{"compound": "amorphous In-Ga-O with In:Ga = 3:1", "system": "O atom (bonded to 2 In and 2 Ga at 1.84 to 2.43 Å), defect-free quenched configuration #7", "method": "LAK on r2SCAN geometries", "remark": "such values missed their lab check; a learned potential made the glass", "¹⁷O QCC (C_Q) [MHz]": -3.67}
{"compound": "AlN(0001) with a 3:4 ratio of adsorbed F to top-layer Al", "system": "F atom (bonded to W, and to Al of the surface; one of 2 alike) of intact adsorbed WF6, adsorption density 1.00 nm⁻²", "method": "r2SCAN ΔSCF on r2SCAN+rVV10 geometries", "remark": "not checked against measurements; the slab has an unscreened polarization field; a bond of the surface opens", "F 1s binding energy shift relative to F bonded to W in gas-phase WF6 [eV]": -0.04, "initial-state component of the F 1s binding energy shift with respect to F bound to W in gaseous WF6 [eV]": 0.86, "screening contribution to the F 1s binding energy shift with respect to F bound to W in gaseous WF6 [eV]": -0.90}